Simulation summary

Within rev-vdW-DF2 on r2SCAN+rVV10 geometries, the reaction Si-F + H2 → Si-H + HF of one molecule with one Si-F bond in F-doped silicon oxide (SiOF) with 7 at.% F (amorphous Si36F8O68 model) (single 1.58 Å bond chosen as typical, d(Si–F) = 1.58 Å and d(Si–O) = 1.60, 1.61, 1.61 Å at the attacked Si, leaving F coordinated to 1 Si) (remark: the same calculation in r2SCAN+rVV10 missed its lab check on reaction energies; the glass is a bond-switching model) is found to have an energy change on reaction (starting from the free gas and the empty glass, by-product lost to the gas phase, negative if energetically favoured) of 1.32 eV.

the elementary step CH3N* → CH3* + N* at the Si/Ti-terminated (0001) surface of Ti5Si3 was studied in r2SCAN+rVV10//rev-vdW-DF2 (remark: not checked against measurements; run without spin, with rev-vdW-DF2's change with spin added; the program warned about an electronic state), where its reaction energy for separately adsorbed reactants and products equals -1.44 eV.

Within r2SCAN on r2SCAN+rVV10 geometries, the reaction Al-O + CH3OH → Al-OCH3 + H-O of one molecule with one Al-O bond in amorphous Al2O3 (mean over 3 typical bonds) (remark: the same calculation in r2SCAN+rVV10 missed its lab check on reaction energies; a learned potential made the glass; the search is unsure in glasses with a metal; many such bonds gave no path; at some sites the attacked bond doesn't fully break; at some sites it includes a lasting rearrangement of the glass) is found to have a Δ_rE relative to the infinitely separated molecule and glass, negative if exoergic of 3.69 eV.

*Mo(NH)F3 → *Mo(HF)NF2 on β-Mo2N(001) (Mo/N termination) was studied in RPBE//rev-vdW-DF2 (remark: this method puts whole depositions too far uphill), where its reaction energy for separately adsorbed reactants and products equals 1.62 eV.

cleavage of hydrogen from surface-bound SiH3CH3, with SiH2CH3 and H both staying adsorbed, on NiSi2(111) terminated by silicon was studied in RPBE//rev-vdW-DF2 (remark: not checked against measurements), where its reaction energy for separately adsorbed reactants and products equals -0.61 eV.

the reaction RuHCl3* + H* → RuCl3* + H2* on the Ru(0001) surface was studied in rev-vdW-DF2 (remark: this method puts whole depositions too far uphill), where its reaction energy for separately adsorbed reactants and products equals 0.89 eV.

The reaction SiH2(g) → SiH2* (addition to dangling bonds; the Si atom bridges the two sites) at the two atoms of one dimer (bare Ge and bare Ge) on 2×1-reconstructed Si(001), otherwise H-terminated (2.36 nm² supercell) was studied in RPBE//r2SCAN+rVV10 (remark: not checked against measurements; a structure isn't fully relaxed), where its ΔE_rxn from the separated reactants to the product, at the most favourable site found equals -2.61 eV.

the reaction CH2CHCH2NC* → CH2CHCHNC* + H* on Ni-terminated δ-Ni2Si(100) (axes b < a < c) was studied in optB88-vdW//rev-vdW-DF2 (remark: not checked against measurements), where its reaction energy for separately adsorbed reactants and products equals 0.40 eV.

The reaction O-H* + Hf(NMe2)4 → O-Hf(NMe2)3* + HNMe2 (Hf(NMe2)4 = tetrakis(dimethylamido)hafnium) at a full inhibitor layer of trimethoxy(propyl)silane (bound by Si(nPr)(OMe)3 + H* → SiC5H13O2* + CH4O; 2.0 per nm²) on amorphous TiO2 with 4.1 OH/nm² (surface cell area 1.46 nm²) was studied in r2SCAN+rVV10 (remark: not checked against measurements; one patch of a glass that a learned potential made; other bonds change too), where its ΔE_r for forming the adsorbed products from the non-interacting reactants equals -1.65 eV and its overall reaction energy, separated reactants to separated products equals -0.86 eV.

the reaction CCH2OH* → CH2C* + OH* on Co(0001) was studied in r2SCAN+rVV10//rev-vdW-DF2 (remark: not checked against measurements), where its reaction energy for separately adsorbed reactants and products equals -1.17 eV.

Within r2SCAN+rVV10//rev-vdW-DF2, the reaction N2H4* → 2 NH2* on Rh(111) precovered with 4.0 NH per nm² (1.01 nm² cell) (remark: not checked against measurements; the slab's lower magnetic state isn't used) is found to have a reaction energy for separately adsorbed reactants and products of -1.35 eV.

Within HSE06-D3(BJ)//r2SCAN+rVV10, the reaction O-H* + Ru(EtCp)2 → O-Ru(EtCp)* + EtCpH (Ru(EtCp)2 = bis(ethylcyclopentadienyl)ruthenium) at a full inhibitor layer of acetylacetone (enol) (bound by Hacac + OH* → C5H7O2* + H2O; 3.0 per nm²), less one molecule per cell, on hydroxylated monoclinic ZrO2(-111), with 4.5 bridging OH per nm² (1.33 nm² cell) (remark: not checked against measurements; the reference layer relaxed to a lower form) is found to have a ΔE_r for forming the adsorbed products from the non-interacting reactants of 1.18 eV and an overall reaction energy, separated reactants to separated products of 1.19 eV.

Within PBE0-D3(BJ) on r2SCAN+rVV10 geometries, the reaction Si-OH + H2 → Si-H + H2O of one molecule with one Si-OH bond in amorphous SiO2 with one OH group per six Si atoms (Si36O75H6 model) (at one typical 1.61 Å bond of the attacked SiO4 unit, leaving O attached to 1 H and 1 Si, its other bond at 127° to this one) (remark: the same calculation in r2SCAN+rVV10 missed its lab check on reaction energies; the glass is a bond-switching model) is found to have an energy change on reaction (starting from the free gas and the empty glass, by-product lost to the gas phase, negative if energetically favoured) of 1.03 eV.

Al(N(CH3)2)Cl_ads → Al(N(CH3)2)_ads + Cl_ads on Al3Ta(110) (Al termination) was studied in r2SCAN+rVV10//rev-vdW-DF2 (remark: this method puts whole depositions too far uphill), where its reaction energy for separately adsorbed reactants and products equals 0.90 eV.

Within r2SCAN+rVV10//rev-vdW-DF2, the reaction H2O* + I* → HI* + OH* on Al/Ni-terminated NiAl(110) (remark: not checked against measurements) is found to have a reaction energy for separately adsorbed reactants and products of 1.27 eV.

Within optB88-vdW//r2SCAN+rVV10, the reaction SiH2(NEt2)2 → SiH(NEt2)2* + H* (SiH2(NEt2)2 = bis(diethylamino)silane) at a full inhibitor layer of aniline (bound by aniline → C6H6N* + ½ H2; 2.0 per nm²) on bare W(110) (1.48 nm² cell) (remark: not checked against measurements) is found to have a ΔE_r for forming the adsorbed products from the non-interacting reactants of -2.17 eV.